Simulation summary

Task: estimate the r²SCAN result for inverse spinel zinc orthostannate in Imma.
Answer: electron effective mass 0.25 m_e
Measurements on Zn2SnO4 (Fd-3m) find an electron mass of 0.23 m_e.

Task: estimate the r²SCAN+rVV10 result for SrAg2GeSe4 in I222.
Answer: electron effective mass 0.40 m_e

Q: What does r²SCAN+rVV10 give for Sn4Se3Cl2 in P-3m1?
A: The electron effective mass is 0.29 m_e.

Task: estimate the r²SCAN+rVV10 result for Tl2CaHfS4 in C2/c.
Answer: electron effective mass 0.97 m_e

Task: estimate the r²SCAN result for CuBe2GaSe4 in I-4.
Answer: electron effective mass 0.33 m_e

Q: What does r²SCAN give for gold(I) chloride in I4_1/amd?
A: The electron effective mass is 0.26 m_e.

Task: estimate the r²SCAN+D4 result for CdIBr in Pmmn.
Answer: electron effective mass 0.30 m_e

Q: What does r²SCAN give for RbMnSb in P4/nmm?
A: The electron effective mass is 0.89 m_e.

Q: What does r²SCAN+rVV10 give for Na4CuAgSb2 in C2/m?
A: The electron effective mass is 0.35 m_e.

Q: What does r²SCAN+D4 give for LuBiS2I2 in Pmmn?
A: The electron effective mass is 0.31 m_e.

Q: What does r²SCAN give for Na2SnTeO6 in R-3?
A: The electron effective mass is 0.47 m_e.

Task: estimate the r²SCAN+rVV10 result for Ba3Pb5S8 in R3m.
Answer: electron effective mass 0.38 m_e

Q: What does r²SCAN+D4 give for arsenic triiodide in P6_3/mmc?
A: The electron effective mass is 1.12 m_e.

Task: estimate the GGA-PBE result for LiGa2SbO6 in R3.
Answer: electron effective mass 0.31 m_e

Task: estimate the r²SCAN+rVV10 result for RbICl2 in Pnma.
Answer: electron effective mass 2.63 m_e

Q: What does r²SCAN+rVV10 give for Sr2Pb in Pnma?
A: The electron effective mass is 0.19 m_e.

Task: estimate the r²SCAN result for AgCrGeS4 in P2/m.
Answer: electron effective mass 0.99 m_e

Q: What does r²SCAN+rVV10 give for Tl2MgSe2 in P-4m2?
A: The electron effective mass is 0.30 m_e.

Q: What does HSE06 with spin-orbit coupling where it matters give for CaB3C4N in Pmm2 (carriers: electrons)?
A: The electron effective mass is 0.43 m_e.

Task: estimate the r²SCAN result for Mg2ScO2N in I4/mmm.
Answer: electron effective mass 0.30 m_e

Task: estimate the r²SCAN+rVV10 result for Ca3Ga2N4 in C2/c.
Answer: electron effective mass 0.29 m_e

Task: estimate the r²SCAN result for Cu3TaTe4 in P-43m.
Answer: electron effective mass 1.06 m_e

Task: estimate the r²SCAN result for InCl in Fm-3m.
Answer: electron effective mass 0.31 m_e

Task: estimate the r²SCAN result for BiSI in Pnma.
Answer: electron effective mass 0.39 m_e

Task: estimate the r²SCAN result for lutetium oxyselenide in P-3m1.
Answer: electron effective mass 0.44 m_e

Q: What does r²SCAN give for Cd2AlSbSe2 in Imm2?
A: The electron effective mass is 0.12 m_e.

Task: estimate the r²SCAN+rVV10 result for thorium tritelluride in P2_1/m.
Answer: electron effective mass 0.33 m_e

Q: What does r²SCAN+rVV10 give for MgTiNi2Bi2 in I-42d?
A: The electron effective mass is 1.11 m_e.

Q: What does r²SCAN+rVV10 give for Rb2Sn2O3 in R-3m?
A: The electron effective mass is 0.45 m_e.

Q: What does r²SCAN+rVV10 give for InSiHS in P-3m1?
A: The electron effective mass is 0.35 m_e.

Task: estimate the r²SCAN+rVV10 result for Bi2Sn2S5 in P-3m1.
Answer: electron effective mass 0.28 m_e

Task: estimate the r²SCAN result for ordoñezite (zinc antimonate).
Answer: electron effective mass 0.26 m_e